First-principles data

reaction HCOOH* → HCO* + OH* on Ru(0001) precovered with 3.1 Me-amd per nm², 1.59 nm² cell, Me-amd: N,N'-dimethylacetamidinate by harmonic transition-state theory on optB88-vdW//rev-vdW-DF2 (remark: the same calculation in rev-vdW-DF2 missed its lab check on clean surfaces' barriers; any barrier to entering the layer is left out) → log10 of the reaction probability per collision from the gas (300 °C, if the layer doesn't block it) -4.5
CH₃OH* → CH₃O* + H* on Ir(211) precovered with 9.1 CO/nm², 1.09 nm² of surface per periodic cell by harmonic transition-state theory on RPBE//rev-vdW-DF2 (remark: any barrier to entering the layer is left out) → log10 of the reaction probability per collision from the gas (300 °C, if the layer doesn't block it) -15.6
the reaction SiH3CH3* → SiH2CH3* + H* on Si-terminated CoSi2(111) precovered with 3.4 (EtCp) per nm², 1.49 nm² cell by harmonic transition-state theory on RPBE//rev-vdW-DF2 (remark: the layer has a lower arrangement that the search missed; the barrier may be too high, as the path starts above the reactants' lowest state) → log10 of the reaction probability per collision from the gas (300 °C, if the layer doesn't block it) -23.1
BH₃(a) → BH₂(a) + H(a) on the Rh(111) surface with a preadsorbed fluorine density of 11.9 atoms/nm², 1.01 nm² of surface per periodic cell by harmonic transition-state theory on rev-vdW-DF2 (remark: this method missed its lab check on clean surfaces' barriers; any barrier to entering the layer is left out) → log10 of the reaction probability per collision from the gas (300 °C, if the layer doesn't block it) 0.0